Calculated properties

PtGeTe [P2$_{1}$3, no. 198]
functional: r²SCAN+rVV10
volume: 20.6 Å³/atom

K2CdSnTeSeS2 [Cm]
functional: HSE06 hybrid DFT
calculated band gap: 2.74 eV